{"formula": "Cu3Fe (110)", "sg": "P4/mmm", "case": "3.6 Å thick", "xc": "DFT-PBE", "total magnetic moment per atom [Bohr magnetons per atom]": 0.7}
{"formula": "Mn3Ge (111)", "sg": "Pm-3m", "case": "8.3 Å thick", "xc": "DFT-PBEsol", "total magnetic moment per atom [Bohr magnetons per atom]": 1.4}